VPtSe3Te in Pm by r²SCAN+D3(BJ) -> density of states within about 0.2 eV of the Fermi energy 0.125 states/eV per atom, DOS spin polarization near EF 16.58 %, largest local spin magnetic moment μ_spin 1.304 μ_B
Hf6NiSe2 in P-62m, (10-10) surface, 6.3 Å film by PBEsol -> density of states within about 0.2 eV of the Fermi energy 1.163 states/eV per atom
Mn2FeCo in R3m, (11-20) surface, 3.6 Å film by r2SCAN -> density of states within about 0.2 eV of the Fermi energy 0.676 states/eV per atom, DOS spin polarization near EF -50.73 %, largest local spin magnetic moment μ_spin 4.076 μ_B
La3PtTe2 in I4/mmm by TM -> density of states within about 0.2 eV of the Fermi energy 0.963 states/eV per atom
CaMg5Cu2 in Immm, (010) surface, 4.1 Å film by r2SCAN (remark: doubtful) -> density of states within about 0.2 eV of the Fermi energy 0.766 states/eV per atom
Zr6Zn5In in Immm, (001)-oriented surface, 19.6 Å thick film by PBEsol -> density of states within about 0.2 eV of the Fermi energy 0.844 states/eV per atom
V2Ga, (110) film, about 11 Å thick, with Ge for the outermost Ga by LDA -> density of states within about 0.2 eV of the Fermi energy 1.073 states/eV per atom, DOS spin polarization near EF -15.09 %, largest local spin magnetic moment μ_spin 0.393 μ_B
Pt4CuSn in C2/m, (100)-oriented surface, 8.8 Å thick film by HSE12s -> density of states within about 0.2 eV of the Fermi energy 0.387 states/eV per atom
aluminum in R-3m, (11-20)-oriented surface, 11.4 Å thick film by HSE06 (remark: doubtful) -> density of states within about 0.2 eV of the Fermi energy 0.329 states/eV per atom
PtAuAg2 in P-6m2 by MS-PBEl -> density of states within about 0.2 eV of the Fermi energy 0.338 states/eV per atom, Fermi-surface average of vF 9.331 10⁵ m/s
MoZn3 in Pm-3m, (111)-oriented surface, 8.8 Å thick film by MS1 -> density of states within about 0.2 eV of the Fermi energy 0.610 states/eV per atom
TiIr2 in Cmmm by SCAN+rVV10 -> density of states within about 0.2 eV of the Fermi energy 0.550 states/eV per atom
MgZr3 in Pmmn by r2SCAN -> density of states within about 0.2 eV of the Fermi energy 0.905 states/eV per atom
Ti5RhPd4 in P4/mmm by PBEsol -> density of states within about 0.2 eV of the Fermi energy 1.196 states/eV per atom, G_VRH 59.74 GPa, polycrystalline Young's modulus (Hill) 161.4 GPa, elastic stiffness coefficient c11 248.2 GPa, elastic stiffness coefficient c12 127.2 GPa, elastic stiffness coefficient c13 152.3 GPa
IrRhCoCu in P3m1 by HSE06 -> density of states within about 0.2 eV of the Fermi energy 0.420 states/eV per atom, DOS spin polarization near EF -29.41 %, largest local spin magnetic moment μ_spin 2.350 μ_B
Pt3Sn4 in C2/m, (001)-oriented surface, 5.4 Å thick film by PBEsol (remark: doubtful) -> density of states within about 0.2 eV of the Fermi energy 0.653 states/eV per atom
WPt5Cu4 in P4/mmm, (101)-oriented surface, 10.9 Å thick film by r2SCAN -> density of states within about 0.2 eV of the Fermi energy 0.717 states/eV per atom
Hf2Ru in P4/mmm, (110)-oriented surface, 9.1 Å thick film by r2SCAN -> density of states within about 0.2 eV of the Fermi energy 0.634 states/eV per atom
BaCu2Sb2 in P4/nmm by r²SCAN+SOC -> density of states within about 0.2 eV of the Fermi energy 0.343 states/eV per atom
antifluorite potassium hexabromoiridate(IV), (111)-oriented surface, 17.6 Å thick film by HSE06 (remark: doubtful: the cells may be in different spin or electronic states, so their differences needn't come from the stated change) -> density of states within about 0.2 eV of the Fermi energy 0.693 states/eV per atom
WRuB4 in P-6m2, (11-20)-oriented surface, 8.7 Å thick film by PBEsol -> density of states within about 0.2 eV of the Fermi energy 0.427 states/eV per atom
Pt2ZnGa2, (100) film, about 14 Å thick (on the ordered crystal's own axes) by LDA -> density of states within about 0.2 eV of the Fermi energy 0.363 states/eV per atom
ZrCoSi in P4/nmm, (100) surface, 5.6 Å film by v2-sregTM -> density of states within about 0.2 eV of the Fermi energy 0.856 states/eV per atom
Ag3Te in P63/mmc, (11-20) surface, 9.2 Å film by r2SCAN -> density of states within about 0.2 eV of the Fermi energy 0.240 states/eV per atom